First-principles data

With EAM (force field), we obtain for intermetallic Ti4Co16Cu3Ni (#215) a compression modulus of 153 GPa.
With rigid-ion Morse (force field), we obtain for ordered CaSn0.5Si0.5O3 (#12) a compression modulus of 173 GPa.
With r²SCAN, we obtain for BaBiSb (C2/c) a compression modulus of 41 GPa.
Calculations on V4Ru8GaSi3 (vanadium ruthenium gallium silicide) (#47) with MACE-MPA-0 (machine-learned potential) yield a compression modulus of 269 GPa.
Calculations on Y6C2PS3 (#12) with MACE-MPA-0 (machine-learned potential) yield a compression modulus of 94 GPa.
With r²SCAN, we obtain for BaSrCaPbSe4 (#10) a compression modulus of 46 GPa.
Calculations on intermetallic Co2PtNi4 (#44) with MACE-MPA-0 (machine-learned potential) yield a compression modulus of 216 GPa.
With MACE-MPA-0 (machine-learned potential), we obtain for Mn2Au3Al (P4mm) a compression modulus of 106 GPa.
Calculations on InAl5SbAs5 (#6) with PET-MAD-S 1.6 (machine-learned potential) yield a compression modulus of 62 GPa.
With SevenNet-l3i5 (machine-learned potential), we obtain for Co3GaAlIn2 (C2/m) a compression modulus of 133 GPa.
With MACE-MPA-0 (machine-learned potential), we obtain for Co2PtNiCu4 (P3m1) a compression modulus of 161 GPa.
Calculations on In2AlGa2P3S3 (#25) with r²SCAN yield a compression modulus of 53 GPa.
Calculations on intermetallic AuAg4In (#12) with GGA-PBEsol yield a compression modulus of 118 GPa.
Calculations on ordered CdSe0.25S0.75 (#38) with r²SCAN yield a compression modulus of 59 GPa.
With PET-MAD-S 1.6 (machine-learned potential), we obtain for intermetallic CaMg4Sn3 (#123) a compression modulus of 42 GPa.
With MACE-MPA-0 (machine-learned potential), we obtain for intermetallic LaY4Ag (#123) a compression modulus of 40 GPa.
With AM05, we obtain for ordered SrSe0.25Te0.75 (#65) a compression modulus of 37 GPa.
Calculations on ordered Sc0.2In0.6Ga0.2N (#44) with GGA-PBEsol yield a compression modulus of 146 GPa.
Calculations on ordered K0.5Rb2.5AuBr2 (#12) with MACE-MPA-0 (machine-learned potential) yield a compression modulus of 13 GPa.
Calculations on Sn5Ge3Te4 (Cm) with r2SCAN+rVV10 yield a compression modulus of 33 GPa.
With r²SCAN, we obtain for ordered Hf0.5Zr0.5Si2 (#2) a compression modulus of 132 GPa.
With PET-OMat-S (machine-learned potential), we obtain for ordered Sn0.25Ge0.75S0.5Te0.375Se0.125 (#8) a compression modulus of 33 GPa.
With SevenNet-0 (machine-learned potential), we obtain for LuScTaNbO8 (#3) a compression modulus of 151 GPa.
With MACE-MPA-0 (machine-learned potential), we obtain for ordered Cd0.25Hg0.25Zn0.5SnSb2 (#5) a compression modulus of 39 GPa.